| Formula | Space group | Theory | Density of states within about 0.2 eV of the Fermi energy [states/eV per atom] |
|---|---|---|---|
| TaSnTiS6 | Cm, monoclinic | rev-vdW-DF2 | 0.298 |